First-principles data

With r2SCAN meta-GGA, we obtain for Ir$_2$Ni [P$\bar{3}$m1] an optical reflectance for 589 nm light of 75.28 %, a n at 589 nm of 2.494, an optical extinction coefficient at a wavelength of 589 nm of 5.306, a n at 193 nm of 1.010 and an optical extinction coefficient at a wavelength of 193 nm of 1.813.